Calculated properties

InBa2O3Br (P4/nmm), under biaxial strain of +2% in the (001) plane | r²SCAN | out-of-plane strain ε⊥ for the (001) orientation -2.052 %
MgHg4S4Se (R3m) | PET-OMAD-S (machine-learned potential) | c44 10.93 GPa | Poisson's ratio νH in the Hill approximation 0.392 | polycrystalline longitudinal sound velocity 3.284 km s⁻¹ | aggregate shear-wave velocity VS 1.386 km s⁻¹ | Debye temperature from elastic constants 158.7 K
Hg3ZnSe2STe (Pm) | PET-OMat-S (machine-learned potential) | arithmetic mean of the Voigt and Reuss shear moduli 14.20 GPa | Hill Young's modulus EH 38.36 GPa | highest Γ-point phonon frequency of the simulation cell 261.2 1/cm | enthalpy of mixing ΔH_mix from the Pm end members Hg4Se2STe and Zn4Se2STe 7.963 meV per atom | Poisson's ratio νH in the Hill approximation 0.351 | polycrystalline longitudinal sound velocity 2.979 km s⁻¹
ordered Pt2Si0.5Ge0.5 (Imma) | WC | DOS near EF (about ±0.4 eV) 0.246 states/eV per atom
sodium cadmium phosphide (NaCdP) (F-43m) | MACE-MPA-0 (machine-learned potential) | incompressibility 51 GPa
anti-CdI2-type Ta2C, under biaxial strain of +1.6% in the (11-20) plane | vdW-DF-C09 | lowest ω_opt(Γ) (< 0 if imaginary) 116.9 1/cm
SrPdCuZn (R3m) | r²SCAN | ΔHf -0.4 eV per atom
BaIn2H2 (P-3m1) | GGA-PBEsol | calculated band gap Eg 0.0 eV
FrCs3Br4 (Cmmm) | PET-MAD-S 1.6 (machine-learned potential) | lowest ω_opt(Γ) (< 0 if imaginary) 18.19 1/cm
RbAgS (P4/nmm) | GGA-PBEsol | c33 42.20 GPa | c44 12.54 GPa | Poisson's ratio νH in the Hill approximation 0.291 | polycrystalline longitudinal sound velocity 3.143 km s⁻¹ | aggregate shear-wave velocity VS 1.705 km s⁻¹ | Debye temperature from elastic constants 195.1 K
palladium platinum hydride (PdPtH6) (R-3) | GGA-PBEsol | cell volume per atom 8 Å³ per atom
intermetallic ScPtCo4 (F-43m) | r²SCAN+rVV10 | total magnetic moment per atom 1.1 μ_B/atom
MoGeO2 (C2/m), under biaxial strain of -1% in the (010) plane | MGGAC (remark: doubtful) | DOS near EF (about ±0.2 eV) 0.333 states/eV per atom
intermetallic TaMnCoGa (F-43m) | GGA-PBEsol | DOS near EF (about ±0.4 eV) 0.505 states/eV per atom
calcium aluminum nitride (Ca2AlN4) (I4/mmm) | HSE | calculated band gap Eg 0.0 eV
La2Ag3In (Cm) | SG4 | DOS near EF (about ±0.2 eV) 0.720 states/eV per atom
Nb3V2Cr (Cmmm), +3.6% biaxial strain in the (001) plane, other dimensions held | HSE (remark: without LO-TO splitting) | top zone-centre optical mode 265 1/cm
Mo2SSeTe2 (R3m) | rVV10 (remark: without LO-TO splitting) | top zone-centre optical mode 384 1/cm
Zn3Rh3Ir3VTa2 (Imm2) | LDA | DOS near EF (about ±0.4 eV) 0.469 states/eV per atom
Rb2Ag2TiSe4 (C222) | rMS-RPBEl | ΔHf -0.9 eV per atom
trigonal BaSi2 (P-3m1) | r²SCAN+D3(BJ) | DOS near EF (about ±0.2 eV) 0.299 states/eV per atom | ⟨vF⟩ 5.787 10⁵ m/s
Ge3Si6C (Cm), +1.5% uniaxial strain along [001] | HSE | calculated band gap Eg 0.6 eV
intermetallic WMo2 (Fd-3m) | optB86b-vdW | DOS near EF (about ±0.2 eV) 1.288 states/eV per atom
zirconium titanium lead oxide (Zr3TiPb2O4) (Amm2) | HSE | ΔHf -2.1 eV per atom